gas-phase dissociation CrO2(OH)(OiPr) → CrO(OH)(OiPr) + O | PBE0-D3(BJ)//ωB97X-D3(BJ) (remark: not checked against measurements; the double hybrid and the other functionals disagree) | bond dissociation energy at 0 K 4.10 eV
a-InGaZnO (In:Ga:Zn = 1:4:1), Ga atom (bonded to 4 O at 1.85 to 1.88 Å), pristine, quenched model 3 | r2SCAN with semicore states (remark: such values missed their lab check; a learned potential made the glass) | quadrupole coupling C_Q of ⁷¹Ga 15.4 MHz
indium gallium oxide (amorphous, 2 In per 1 Ga), O atom (bonded to 1 In and 2 Ga; 1.75 Å from the defect) at an O vacancy holding one H (charge +1; as H on metal; the missing O was bonded to 1 In and 2 Ga; nearest metals In at 1.6 Å, Ga at 1.9 Å, Ga at 3.2 Å, In at 3.2 Å and Ga at 3.3 Å) | LAK on r2SCAN geometries (remark: such values missed their lab check; a learned potential made the glass; includes a lasting rearrangement of the glass) | quadrupole coupling C_Q of ¹⁷O 5.29 MHz
diamond cubic Si in Fd-3m, Au on Si's site next to interstitial Cr, charge 0, spin 3/2, about C3v symmetry, nucleus: Si with 4 Si at 2.32 to 2.42 Å and 1 Cr at 2.51 Å, 2.51 Å from the atom with the most spin, mean of 3 alike | r2SCAN on HSE06 geometries (remark: may be spin-contaminated; sensitive to the k-mesh) | net spin on the atom (in its Voronoi cell) 0.079 electrons